Cs5PtBi2 (R-3m); r²SCAN+rVV10; resistivity times mean free path along worst axis 508 ×10⁻¹⁶ Ω m²
La8CoRhIr2 (P2/m); DFT (r2SCAN); resistivity times mean free path along worst axis 32.0 ×10⁻¹⁶ Ω m²
TiNi2Pt8 (C2/m); DFT (r2SCAN); resistivity times mean free path along worst axis 16.1 ×10⁻¹⁶ Ω m²; spin polarisation of current -4 %
Ho2Ni2In (P4/mbm); DFT (r2SCAN); resistivity times mean free path along worst axis 17.9 ×10⁻¹⁶ Ω m²
PtAuIn4 (P4/mmm); DFT (r2SCAN); resistivity times mean free path along worst axis 11.9 ×10⁻¹⁶ Ω m²
Cm2Ni2Cu (Immm); DFT (r2SCAN); resistivity times mean free path along worst axis 27.9 ×10⁻¹⁶ Ω m²
Ni4Rh3Zn (I4/mmm); DFT (r2SCAN); resistivity times mean free path along worst axis 14.4 ×10⁻¹⁶ Ω m²; spin polarisation of current 8 %
ZrNi9Sb2 (P4/mmm); DFT (r2SCAN); resistivity times mean free path along worst axis 77.5 ×10⁻¹⁶ Ω m²
FeZnSb2 (P-3m1); DFT (r2SCAN); resistivity times mean free path along worst axis 22.9 ×10⁻¹⁶ Ω m²
Ta2Fe3Rh (P6_3/mmc); DFT (r2SCAN); resistivity times mean free path along worst axis 25.1 ×10⁻¹⁶ Ω m²
La5RuPt2 (C2/m); DFT (r2SCAN); resistivity times mean free path along worst axis 30.0 ×10⁻¹⁶ Ω m²
Ti8GeSb2 (C2/m); DFT (r2SCAN); resistivity times mean free path along worst axis 46.8 ×10⁻¹⁶ Ω m²; spin polarisation of current -13 %